Crystal & Symmetry & System & Method & Remark & Calculated band-gap energy [eV] & experimental value \\
\hline
orthorhombic ScTiCu2 & No. 51 & - & HSE & - & 0.0 & - \\
cubic PoO2 & No. 225 & +2% (001) biaxial strain & HSE & - & 2.3 & - \\
orthorhombic MgTiCu4 & No. 65 & - & GGA-PBEsol & - & 0.0 & - \\
wolframite-type InVO4 & No. 13 & - & PBEsol+DMFT & - & 2.5 & - \\
tetragonal HfPt2Ag & No. 139 & - & HSE & - & 0.0 & - \\
hexagonal LaPdP & No. 187 & - & GGA-PBEsol & - & 0.0 & - \\
tetragonal Y6ZnGeN8 & No. 111 & - & HSE & - & 1.5 & - \\
rhombohedral Lu2AgC & No. 166 & - & HSE & - & 0.0 & - \\
Hf2NbC3 & P-3m1 & -0.8% uniaxial strain along [0001] & AM05 & - & 0.0 & - \\
CdI2-type SiS2 & - & +1.5% [11-20] uniaxial strain & HSE06+D3(BJ) & - & 2.0 & - \\
tetragonal Mg3Sc4Cu & No. 123 & - & r²SCAN & - & 0.0 & - \\
cubic TaAgCu4 & No. 216 & - & r²SCAN & - & 0.0 & - \\
La3Tl3Se2STe3 & Cm & - & HSE & - & 2.0 & - \\
monoclinic ordered In0.25Ga0.75P & No. 6 & pressurized to 6 GPa & PBE0 & - & 2.7 & - \\
AlN & Fm-3m & -1.5% biaxial strain in the (111) plane, other dimensions held & r2SCANh & - & 6.4 & unstrained AlN (P63mc): band gap 6.0 eV (direct) \\
trigonal AlBP2 & No. 156 & pressurized to 10 GPa & PBEsol+D3(BJ) & - & 0.0 & - \\
tetragonal Ti2TaAl5 & No. 139 & - & PBEsol+DMFT & - & 0.0 & - \\
tetragonal SrMg2Zn2 & No. 139 & - & HSE & - & 0.0 & - \\
orthorhombic PbO2 & No. 58 & pressurized to 1.5 GPa & LDA & doubtful: the gap is so narrow that the bands may be crossed or inverted & 0.1 & PbO2 (β, P42/mnm) at ambient pressure: optical gap 1.7 eV \\
rhombohedral Al4AsBi3 & No. 160 & - & r2SCAN+SOC & - & 0.0 & - \\
tetragonal KGaTe2 & No. 122 & - & B1WC & - & 2.2 & - \\
rhombohedral SrNiAuCd & No. 160 & +1.5% (11-20) biaxial strain & r2SCAN+SOC & - & 0.0 & - \\
tetragonal WB & No. 141 & lattice parameters set to VB values & HSE & - & 0.0 & unstrained WB (I41/amd): band gap 0 eV (a metal, no gap) \\
trigonal Y2Pt3PdSi2 & No. 156 & - & PBEsol+DMFT & - & 0.0 & - \\